Simulation summary

S₄Se₃SiY₈ [R3̄m, rhombohedral]; r2SCAN; elastic constant (C11) 151 GPa; elastic constant (C12) 45.0 GPa; elastic constant (C13) 62.9 GPa; elastic constant (C33) 136 GPa; elastic constant (C44) 71.9 GPa; elastic constant (C14) -26.1 GPa
AlMg₁₄Zn [P6̄m2, hexagonal]; r2SCAN; elastic constant (C11) 76.0 GPa; elastic constant (C12) 30.0 GPa; elastic constant (C13) 22.9 GPa; elastic constant (C33) 83.6 GPa; elastic constant (C44) 20.3 GPa
NaBaEuSi3O9 [P212121]; r2SCAN; elastic constant (C11) 134 GPa; elastic constant (C12) 58.6 GPa; elastic constant (C13) 43.0 GPa; elastic constant (C22) 109 GPa; elastic constant (C23) 49.1 GPa; elastic constant (C33) 153 GPa
MgZn₄Zr [P6/mmm, hexagonal]; r2SCAN; elastic constant (C11) 195 GPa; elastic constant (C12) 44.7 GPa; elastic constant (C13) 30.3 GPa; elastic constant (C33) 132 GPa; elastic constant (C44) 32.7 GPa
Ba₂O₆RhSc [Fm3̄m, cubic]; r2SCAN; elastic constant (C11) 289 GPa; elastic constant (C12) 93.0 GPa; elastic constant (C44) 89.8 GPa
Au₆SnSr₂ [Fm3̄m, cubic]; r2SCAN; elastic constant (C11) 106 GPa; elastic constant (C12) 56.7 GPa; elastic constant (C44) 6.7 GPa
Sr2Ca4Bi3O2 [I4/mmm]; r2SCAN+rVV10; elastic constant (C11) 66.7 GPa; elastic constant (C12) 53.3 GPa; elastic constant (C13) 27.0 GPa; elastic constant (C33) 77.7 GPa; elastic constant (C44) 22.3 GPa; elastic constant (C66) 51.8 GPa
B₂F₃Gd₃O₆ [C2/c, monoclinic]; r2SCAN; elastic constant (C46) 1.2 GPa
SrPbSiO4 [P212121]; r2SCAN; elastic constant (C44) 46.1 GPa; elastic constant (C55) 48.1 GPa; elastic constant (C66) 40.2 GPa
In₂Se (indium(I) selenide) [Cmcm, orthorhombic]; r2SCAN+rVV10; elastic constant (C11) 76.3 GPa; elastic constant (C12) 50.6 GPa; elastic constant (C13) 6.6 GPa; elastic constant (C22) 81.3 GPa; elastic constant (C23) 9.2 GPa; elastic constant (C33) 91.1 GPa
Fe₃Ni₂Pt₂ [C2/m, monoclinic]; r2SCAN; elastic constant (C44) 97.8 GPa; elastic constant (C55) 65.7 GPa; elastic constant (C66) 104 GPa; elastic constant (C15) -13.1 GPa; elastic constant (C25) 4.0 GPa; elastic constant (C35) 8.6 GPa
vacancy-ordered double perovskite rubidium hexaiodopalladate; r2SCAN+rVV10; elastic constant (C11) 21.9 GPa; elastic constant (C12) 14.0 GPa; elastic constant (C44) 10.1 GPa